silyl-transfer reaction NbBr₅ + SiH₂Cl₂ → Nb(SiHCl₂)Br₄ + HBr in the gas phase by CCSD(T)//ωB97X-D3(BJ) (remark: not checked against measurements; an atom bridges the metal and another atom in the product) → reaction enthalpy at 298 K 84.0 kJ/mol
amorphous In-Ga-Zn-O (In:Ga:Zn = 1:4:1), O atom (bonded to 3 Ga; 2.23 Å from the defect) at interstitial H (charge +1; as a hydroxyl; nearest metals Ga at 2.4 Å, Ga at 2.4 Å, Zn at 2.4 Å, Ga at 2.8 Å and Zn at 3.1 Å) by LAK on r²SCAN geometries (remark: such values missed their lab check; a learned potential made the glass; the sign means little, as η is near 1) → quadrupole coupling C_Q of ¹⁷O -3.65 MHz
amorphous In-Ga-Zn oxide (In:Ga:Zn = 1:1:2), O atom (neighbours Zn at 1.96 Å (which has 3 O), Ga at 2.03 Å (3 O), In at 2.13 Å (5 O), Zn at 2.19 Å (4 O); 2.96 Å from the defect) at an O vacancy (charge 0; the missing O was bonded to 2 In, 1 Ga and 1 Zn; nearest metals Ga at 1.6 Å, In at 1.9 Å, Zn at 2.3 Å, In at 2.7 Å and Ga at 3.0 Å), 1 eV broadening, energy scale calibrated to ZnO's measured peak by LAK with a full core hole on r²SCAN geometries (remark: such values missed their lab check; a learned potential made the glass; includes a lasting rearrangement of the glass) → onset of the O K-edge absorption (where the cross-section reaches 0.25 Mb) 531.46 eV, centroid of the O K-edge absorption (over 528 to 548 eV) 538.31 eV, peak energy of the O K-edge absorption (1st of 2 peaks) 532.8 eV, peak energy of the O K-edge absorption (2nd of 2 peaks) 536.4 eV
Ge(111) capped by a monolayer of F, one on each topmost Ge, etch step (*Ge)3GeF + MeOH(g) → (*Ge)3Ge(OCH3) + HF(g) (MeOH replacing F), lateral cell area of 1.25 nm² by ωB97M-V//r²SCAN+rVV10 (remark: not checked against measurements) → adsorption energy before reaction (negative if bound) -0.70 eV, reaction energy (from the separated reactants to the separated products) -0.07 eV, reaction energy (from the separated reactants to the adsorbed products, before desorption) -0.54 eV, desorption energy of the gaseous product 0.47 eV